B19 TiPt (space group Pmma) by r2SCAN → formation enthalpy -1.00 eV/atom
Ga4In2N2SbAs3 (space group P1, No. 1) by PET-OMAD-S (machine-learned potential) → formation enthalpy -0.16 eV/atom
Pt4ZnGa3Ge4 (space group P-43m, No. 215) by r2SCAN+SOC → formation enthalpy -0.45 eV/atom
Au2AgZn (space group Cmmm, No. 65) by SCAN+rVV10 → formation enthalpy -0.15 eV/atom
Al2NP (space group R3m, No. 160) by PBEsol+D3(BJ) → formation enthalpy -0.69 eV/atom
CrVCoSi (space group F-43m, No. 216) by PBEsol → formation enthalpy -0.43 eV/atom
MgAs2O6 (space group P-31m, No. 162) by vdW-DF-C09 → formation enthalpy -1.65 eV/atom
La4InAgS8 (space group F-43m) by PBEsol → formation enthalpy -1.57 eV/atom